DFT results

rev-vdW-DF2//r2SCAN+rVV10 run on hydroxylated α-cristobalite SiO₂(101) (4.9 OH/nm², single silanols), etch step (*O)2SnF2 + HF(g) + H2O(g) → (*O)SnF3···*OH + H2O(g) (HF adding across the Sn-O back bond, with H2O as the proton's relay; once the site has reacted with 1 HF; Sn in place of the reacting Si atom; the site also has a dative bond to *OH), 1.63 nm² cell (remark: r2SCAN+rVV10 missed its lab check on barriers; a barrierless path may exist; a higher saddle may lie on the way; the saddle covers only a later part of the step) finished: energy barrier from the adsorbed reactants to the transition state = 0.46 eV
PBEsol ΔSCF on r2SCAN geometries run on monoclinic hafnia, W at the Hf position next to Ba at the Hf position, charge 0, atom: O with 1 W at 1.84 Å, 1 Hf at 2.23 Å and 1 Ba at 2.59 Å, 1.8 Å from the defect (remark: such values missed their lab check) finished: O 1s core-level shift relative to the same site in the perfect crystal = 0.41 eV, ΔE_B(O 1s) relative to the perfect-crystal O site average = 0.18 eV